Calculated properties

Compound & Symmetry & Case & measured & Theory & Remark & Result \\
\hline
Pt2BiSb & P-6m2 & neutral Sb vacancy, 32-atom cell, from the pure elements & - & r2SCAN meta-GGA & - & formation energy 1.55 eV \\
Ti$_5$Nb$_5$Si$_6$ & Amm2, #38 & - & - & HISS & - & density of states N(E) averaged over approximately E$_F$ ± 0.4 eV 0.493 states/eV per atom \\
MgCd2Cl6 & C2/m & - & - & SevenNet-l3i5+D3(BJ) (machine-learned potential) & - & lowest ω$_{opt}$(Γ) (< 0 if imaginary) 36.82 cm⁻¹ \\
Y$_2$Co$_3$Ge & R$\bar{3}$m, #166 & neutral point defect C$_\text{i}$, supercell size: 24 atoms & - & TM & doubtful: the cells may be in different spin or electronic states, so their differences needn't come from the stated change & density of states N(E) averaged over approximately E$_F$ ± 0.4 eV 0.880 states/eV per atom \\
RaBiO2I & Cmcm & - & - & DFT (PBEsol) & - & polycrystalline shear wave velocity 1.468 km/s; Debye temperature Θ$_D$ from the average sound velocity 165.0 K \\
Nb2Cr3Si & R-3m & - & - & DFT-LDA & - & density of states N(E) averaged over approximately E$_F$ ± 0.4 eV 0.691 states/eV per atom \\
lutetium orthovanadate (LuVO$_4$) & C2/c, #15 & point defect Sn$_\text{Lu}$, substituted fraction x = 1/4 & undoped LuVO4 (I41/amd): band gap = 3.8 eV (single crystal) & r2SCAN meta-GGA & - & calculated largest gap near E$_F$ 2.350 eV; calculated energy of the lowest unoccupied state relative to the highest occupied state 0.000 eV \\
Fe$_3$Co$_2$Ni$_3$ & P4mm, #99 & (110) surface plane, film thickness 8.6 Å & - & HSE06 hybrid DFT & - & density of states N(E) averaged over approximately E$_F$ ± 0.2 eV 0.220 states/eV per atom; spin polarisation in the vicinity of the Fermi level -23.49 %; maximum site-projected spin moment 3.295 Bohr magnetons \\